r²SCAN+rVV10 run on Zr₆TeS₁₇ [Pm, #6] finished: exfoliation energy = 19.8 meV/Å^2
r²SCAN+D3 run on PtHf11S24 [P-31m] finished: exfoliation energy = 20.6 meV/Å^2
r²SCAN+rVV10 run on Ca₂ZrN₂ [R3̄m, #166] finished: exfoliation energy = 104.5 meV/Å^2
r²SCAN+rVV10 run on Ge₂Te₃ [R3̄, #148] finished: exfoliation energy = 17.4 meV/Å^2
r²SCAN+rVV10 run on Bi₂O₂ICl [Pmma, #51] finished: exfoliation energy = 12.9 meV/Å^2